Simulation summary

Crystal, Case, Theory, Remark, Result
clean (110) facet of Mo, "reaction HfCl4 → HfCl3* + Cl* at a full inhibitor layer of ethanol (bound by EtOH → C2H5O* + ½ H2; 5.9 per nm²), 1.54 nm² cell, gas at 10 Pa", transition-state theory on optB88-vdW//r2SCAN+rVV10, "not checked against measurements; a higher saddle may lie on the way; from a constrained structure, not a true saddle; includes a rearrangement of the surface; the inhibitors move aside, over an unknown barrier; the top may be a constrained point on the way into the layer; with estimated vibrations", log10 of the rate constant of the reaction from the adsorbed state in s⁻¹ (250 °C) 2.0
clean (110) facet of W, "reaction Mo(CO)6 → Mo(CO)5* + CO* at a full inhibitor layer of butylphosphonic acid (bound by BuPO3H2 → PC4H10O3* + ½ H2; 5.4 per nm²), 1.48 nm² cell, gas at 10 Pa", transition-state theory on optB88-vdW//r2SCAN+rVV10, "not checked against measurements; a structure isn't fully relaxed; an inhibitor lifts off the surface, over an unknown barrier; from a constrained structure, not a true saddle; includes a rearrangement of the surface; the inhibitors move aside, over an unknown barrier; with estimated vibrations", log10 of the rate constant of the reaction from the adsorbed state in s⁻¹ (250 °C) -42.5
"methylated a-SiO₂ slab modeling SiOCH, bearing 2.8 Si-CH₃ groups and 1.4 OH groups per nm²", "reaction O-H* + MoO2Br2 → O-MoOBr2(OH)*, 1.45 nm² cell, gas at 10 Pa", transition-state theory on rev-vdW-DF2//r2SCAN+rVV10, this method missed its lab check on sticking probabilities; one patch of a glass that a learned potential made; the slab may have a lower form; with estimated vibrations, log10 of the rate constant of the reaction from the adsorbed state in s⁻¹ (250 °C) 3.5
amorphous HfO₂ with 6.7 OH/nm², "reaction [C5H7O2]* + Hf(MeCp)2Me(OMe) → Me* + [C5H7O2]Hf(MeCp)2(OMe)* (Hf(MeCp)2Me(OMe) = methoxo(methyl)bis(methylcyclopentadienyl)hafnium) at a full inhibitor layer of acetylacetone (enol) (bound by Hacac + OH* → C5H7O2* + H2O; 3.3 per nm²), less one molecule per cell,, 1.19 nm² cell, gas at 10 Pa", transition-state theory on optB88-vdW//r2SCAN+rVV10, not checked against measurements; one patch of a glass that a learned potential made; with estimated vibrations, log10 of the rate constant of the reaction from the adsorbed state in s⁻¹ (250 °C) -12.8
a-Si₃N₄ surface bearing 4.3 NH₂ groups and 4.3 NH groups per nm², "reaction RuO4 → RuO4* (in which the surface's Si-N bond parts) at a full inhibitor layer of hexafluoroacetylacetone (enol) (bound by Hhfac + NH2* → C5HO2F6* + NH3; 1.7 per nm²), 1.16 nm² cell, gas at 10 Pa", transition-state theory on optB88-vdW//r2SCAN+rVV10, "not checked against measurements; a structure isn't fully relaxed; from a constrained structure, not a true saddle; its edge-sharing tetrahedra may be unusually reactive; one patch of a glass that a learned potential made; the slab has a lower form; with estimated vibrations", log10 of the rate constant of the reaction from the adsorbed state in s⁻¹ (250 °C) -18.5
amorphous Al₂O₃ with 7.2 OH/nm², "reaction Mo(CO)6 → Mo(CO)5* + CO at a full inhibitor layer of isopropanol (bound by iPrOH + OH* → C3H7O* + H2O; 3.6 per nm²), less one molecule per cell,, 1.11 nm² cell, gas at 10 Pa", transition-state theory on rev-vdW-DF2//r2SCAN+rVV10, not checked against measurements; one patch of a glass that a learned potential made; the slab has a lower form; with estimated vibrations, log10 of the rate constant of the reaction from the adsorbed state in s⁻¹ (250 °C) -3.4
"Cu₂O(100) surface bearing 5.6 bridging OH groups per nm², representing the native oxide of copper", "reaction O-H* + Ru(chd)(CO)3 → O-Ru(CO)3(chd·H)* (Ru(chd)(CO)3 = tricarbonyl(1,3-cyclohexadiene)ruthenium), 1.43 nm² cell, gas at 10 Pa", transition-state theory on optB88-vdW//r2SCAN+rVV10, r2SCAN+rVV10 missed its lab check on sticking probabilities; a lower path may exist; with estimated vibrations, log10 of the rate constant of the reaction from the adsorbed state in s⁻¹ (250 °C) -1.3
bare Ru(0001), "reaction RuO4 → RuO3* + O* at a full inhibitor layer of trimethylamine (bound by NMe3 → C3H8N* + ½ H2; 3.2 per nm²), 1.57 nm² cell, gas at 10 Pa", transition-state theory on optB88-vdW//r2SCAN+rVV10, "not checked against measurements; from a constrained structure, not a true saddle; with estimated vibrations", log10 of the rate constant of the reaction from the adsorbed state in s⁻¹ (250 °C) 12.8; log10 of the reverse rate constant in s⁻¹ (250 °C) 9.1; log10 of the reaction probability per collision (250 °C) 0.0
amorphous MoO3 with 4.1 OH per nm² (a model of molybdenum's native oxide), "reaction O-H* + HfCpCl3 → O-HfCl3* + CpH (HfCpCl3 = trichloro(cyclopentadienyl)hafnium), 1.46 nm² cell, gas at 10 Pa", transition-state theory on optB88-vdW//r2SCAN+rVV10, r2SCAN+rVV10 missed its lab check on sticking probabilities; one patch of a glass that a learned potential made; with estimated vibrations, log10 of the rate constant of the reaction from the adsorbed state in s⁻¹ (250 °C) -0.8
clean (100)-oriented TiN surface, "reaction [C6H6N]* + MoCl5 → Cl* + [C6H6N]MoCl4 at a full inhibitor layer of aniline (bound by aniline → C6H6N* + ½ H2; 4.5 per nm²), 1.78 nm² cell, gas at 10 Pa", transition-state theory on optB88-vdW//r2SCAN+rVV10, "not checked against measurements; from a constrained structure, not a true saddle; its electronic state is in doubt; other bonds change too; the adsorbed precursor is ionized, so this holds only at about one per cell; the top may be a constrained point on the way into the layer; with estimated vibrations", log10 of the rate constant of the reaction from the adsorbed state in s⁻¹ (400 °C) -3.0
bare C54-phase TiSi₂(001), "reaction Mo(NtBu)2(NMe2)2 → Mo(NtBu)(NMe2)2* + NtBu* (Mo(NtBu)2(NMe2)2 = bis(tert-butylimido)bis(dimethylamido)molybdenum), 1.57 nm² cell, gas at 10 Pa", transition-state theory on optB88-vdW//r2SCAN+rVV10, r2SCAN+rVV10 missed its lab check on sticking probabilities; a lower path may exist; includes a rearrangement of the surface; other bonds change too; the adsorbed molecule has a nearly broken bond; the slab has a lower form; with estimated vibrations, log10 of the rate constant of the reaction from the adsorbed state in s⁻¹ (250 °C) 11.9
amorphous TiO₂ with 4.1 OH/nm², "reaction BuSH → SBu* + H* (by S-H scission; BuSH = butanethiol), 1.46 nm² cell, gas at 10 Pa", transition-state theory on HSE06-D3(BJ)//r2SCAN+rVV10, r2SCAN+rVV10 missed its lab check on sticking probabilities; one patch of a glass that a learned potential made; with estimated vibrations, log10 of the rate constant of the reaction from the adsorbed state in s⁻¹ (250 °C) 8.5